We ran r2SCAN+rVV10 on non-crystalline Ga₂O₃-In₂O₃-SnO₂-ZnO (molar ratio 22.1:20.7:30:27.1) (remark: a learned potential made the glass; this method failed its lab check; its conductivities tend to be low) and found that its AF thermal conductivity at 100 K is 0.441 W/mK, its AF thermal conductivity at 150 K is 0.581 W/mK, its AF thermal conductivity at 200 K is 0.676 W/mK, its AF thermal conductivity at 250 K is 0.742 W/mK, its AF thermal conductivity at 400 K is 0.844 W/mK and its AF thermal conductivity at 500 K is 0.874 W/mK.
When amorphous Al66La34 oxide is calculated with r2SCAN+rVV10 (remark: a learned potential made the glass), the dens. is 4.56 g/cm^3.
We ran r2SCAN+rVV10 on non-crystalline In₂O₃-SnO₂-ZnO (33.1 mol% ZnO and 22.7 mol% In₂O₃, balance SnO₂) (remark: a learned potential made the glass) and found that its harmonic specific heat at 500 K is 0.451 J/(g K) and its harmonic specific heat at 600 K is 0.464 J/(g K).
When non-crystalline TiO₂-HfO₂-Y₂O₃ (molar ratio 50:36.4:13.6) is calculated with r2SCAN+rVV10 (remark: a learned potential made the glass; this method failed its lab check; its conductivities tend to be low), the AF thermal conductivity at 100 K is 0.427 W/mK, the AF thermal conductivity at 150 K is 0.611 W/mK, the AF thermal conductivity at 200 K is 0.749 W/mK, the AF thermal conductivity at 250 K is 0.848 W/mK, the AF thermal conductivity at 400 K is 1.01 W/mK and the AF thermal conductivity at 500 K is 1.06 W/mK.
We ran r2SCAN+rVV10 on non-crystalline SiO₂-BaO (molar ratio 66:34) (remark: a learned potential made the glass) and found that its Cahill–Pohl κ_min at 300 K is 0.77 W/mK, its high-temperature k_min from the Cahill model is 0.83 W/mK, its longitudinal sound velocity vl is 4.46 km s⁻¹ and its shear wave velocity is 2.44 km s⁻¹.
We ran r2SCAN+rVV10 on non-crystalline HfO₂-doped TiO₂ (8 mol% HfO₂) (remark: a learned potential made the glass) and found that its average Hf Born effective charge Z* is 5.60 e, its average O Born effective charge Z* is -2.64 e and its average Ti Born effective charge Z* is 5.25 e.
We ran r2SCAN+rVV10 on non-crystalline SiO₂-K₂O-Na₂O (molar ratio 66.7:19.3:14) (remark: a learned potential made the glass; this method failed its lab check; its conductivities tend to be low) and found that its AF thermal conductivity at 600 K is 0.686 W/mK.
We ran r2SCAN+rVV10 on amorphous Al50Hf50 oxide (remark: a learned potential made the glass) and found that its harmonic specific heat at 100 K is 0.133 J/(g K), its harmonic specific heat at 150 K is 0.211 J/(g K), its harmonic specific heat at 200 K is 0.277 J/(g K), its harmonic specific heat at 250 K is 0.329 J/(g K), its harmonic specific heat at 300 K is 0.369 J/(g K) and its harmonic specific heat at 400 K is 0.422 J/(g K).
When non-crystalline HfO₂-Ta₂O₅-Sc₂O₃ (molar ratio 74.2:19.5:6.3) is calculated with r2SCAN with HSE06's shift (remark: a learned potential made the glass), the calculated E_Tauc is 4.940 eV and the refractive index at 633 nm is 2.115.
When non-crystalline La₀.₅₉Hf₀.₄₁O₁.₀₈N₀.₄₂ is calculated with r2SCAN+rVV10 (remark: a learned potential made the glass), the Cahill–Pohl κ_min at 300 K is 0.74 W/mK, the high-temperature k_min from the Cahill model is 0.79 W/mK, the longitudinal sound velocity vl is 4.42 km s⁻¹ and the shear wave velocity is 2.27 km s⁻¹.
When amorphous Zn68In32 oxide is calculated with r2SCAN+rVV10 (remark: a learned potential made the glass), the harmonic specific heat at 100 K is 0.207 J/(g K), the harmonic specific heat at 150 K is 0.294 J/(g K), the harmonic specific heat at 200 K is 0.358 J/(g K), the harmonic specific heat at 250 K is 0.404 J/(g K), the harmonic specific heat at 300 K is 0.436 J/(g K) and the harmonic specific heat at 400 K is 0.475 J/(g K).
We ran r2SCAN+rVV10 on non-crystalline Al₀.₃₉B₀.₃₈Si₀.₂₃O₀.₆₉N₀.₆₁ (remark: a learned potential made the glass) and found that its electronic dielectric constant is 3.14 and its relative permittivity εr (static) is 7.12.